Simulation summary

crystal  space group  system  theory  remark  result
Cs1 O4 Se1  P-1, No. 2  -  OFR2  doubtful: it relaxed to a cell whose proportions differ from the given one's by over 8%  average volume per atom 19.0 Å³ per atom
GeCu2O4  Fddd  +2% biaxial strain in the (110) plane  HISS  -  average volume per atom 10.9 Å³ per atom
Ag2 Bi1 Cl6 Na1  R3, No. 146  -  TM  -  average electron effective mass 0.96 m0
Sc2Ir3Zn  P-3m1  -  SG4  -  average volume per atom 15.2 Å³ per atom
Au5 Sr1  F-43m, No. 216  -  DFT (r2SCAN)  -  minimum optical phonon frequency ω$_{min}$ at the Γ point (imaginary modes negative) 37.72 cm-1
Si3N  P6322  -  DFT (r2SCAN)  without LO-TO splitting  maximum zone-center phonon frequency (no LO-TO splitting) 380 cm-1
O8 Ta2 W1  Cm, No. 8  -  DFT (r2SCAN)  -  hole effective mass m$_h$* harmonically averaged over directions 2.488 m0
Hg4 Se1 Te3  R-3m, No. 166  -  SevenNet-0 (machine-learned potential)  -  average volume per atom 27.9 Å³ per atom
Br4 Cl2 Cs1 Rb5  C2/m, No. 12  -  DFT-PBEsol  -  ε$_s$ 5.6
B1 Cu1 O1 Se1  Cc, No. 9  at 3 GPa  DFT-PBEsol  without LO-TO splitting  maximum zone-center phonon frequency (no LO-TO splitting) 1136 cm-1
Cl1 Sb1 Sr4 Te2  I4/mmm, No. 139  +1.2% biaxial strain in the (100) plane  DFT (LDA)  -  theoretical minimum direct band gap 1.113 eV
HfMn3CuZn  R3m  -  PBEsol+SOC  doubtful: it includes the strain energy of another functional's geometry  HfCu$_4$Zn–HfMn$_4$Zn mixing energy (F-43m endmembers as reference) 74.41 meV/atom
famatinite-type In$_3$GaAs$_4$  -  -  PET-OMAD-S (machine-learned potential)  -  average volume per atom 26.8 Å³ per atom
K1 Nb1 O6 Sc2  C2/m, No. 12  -  hybrid DFT (HSE06)  without LO-TO splitting  maximum zone-center phonon frequency (no LO-TO splitting) 821 cm-1
Al1 Ru1 Y2  P4/mmm, No. 123  -  OFR2  -  formation energy -0.41 eV per atom
In2 N6 Sc3 Y1  P3m1, No. 156  +4.5% biaxial strain in the (10-10) plane, other dimensions held  DFT-PBEsol  without LO-TO splitting  maximum zone-center phonon frequency (no LO-TO splitting) 557 cm-1